Zn3Si [No. 47] (lattice parameters set to Cu3Si values) was studied in GGA-PBEsol, where its average nearest-neighbor distance equals 2.479 Å and its mean distance between the zinc site and the 12 closest atoms equals 2.546 Å.
MoFe2ScN [No. 123] (lattice parameters set to MoFe2GaN values) was studied in r²SCAN, where its average nearest-neighbor distance equals 2.091 Å and its mean distance between the scandium site and the 12 closest atoms equals 2.761 Å.